DFT results

r2SCAN+SOC predicts that orthorhombic VLi5Cl8 (Cmmm) has an orbital contribution to the V magnetic moment with spins oriented along the c axis of -0.035 μ_B and an orbital contribution to the V magnetic moment with spins oriented along the a axis of -0.035 μ_B.
HSE06+SOC predicts that hole transport in 33R-silicon carbide has a S (600 K, doping 1e+18 cm⁻³) of 689 μV/K, a S (600 K, doping 1e+19 cm⁻³) of 491 μV/K, a S (600 K, doping 1e+20 cm⁻³) of 295 μV/K and a S (600 K, doping 1e+21 cm⁻³) of 118 μV/K.
HSE06+SOC gives holes in Sr5Nb4O15 (P-3c1) (remark: The holes are so heavy that they may hop rather than move in bands, which the calculation assumes) a S (300 K, doping 1e+18 cm⁻³) of 780 μV/K, a S (300 K, doping 1e+19 cm⁻³) of 581 μV/K, a S (300 K, doping 1e+20 cm⁻³) of 383 μV/K and a S (300 K, doping 1e+21 cm⁻³) of 183 μV/K.
r2SCAN shifted to the HSE06 gap gives hexagonal TaSr3N3 (P6_3/m) a direct optical absorption coefficient α at λ = 589 nm of 20 per μm.